3C-SiC (F-43m) with Zn on 1.56% of the C sites (7.6×10²⁰ cm⁻³), periodic array of neutral dopants, at the undoped r2SCAN lattice, no spin-orbit coupling
functional: LAK on r²SCAN geometries
remark: not checked against measurements
theoretical second-lowest minority-spin impurity band in the forbidden gap, mean energy relative to the valence band edge: 2.18 eV
theoretical onset of the second-lowest minority-spin impurity band within the bandgap above E<sub>VBM</sub>: 2.04 eV
theoretical top edge of the second-lowest spin-minority impurity band in the band gap relative to the valence band maximum: 2.31 eV
occupancy of the second-lowest minority-spin band of impurity states in the forbidden gap: 6 %
percentage of the second-lowest minority-spin in-gap impurity band on Zn: 28 %
projected weight on the zinc dopant's neighbours of the second-lowest minority-spin impurity band in the band gap: 31 %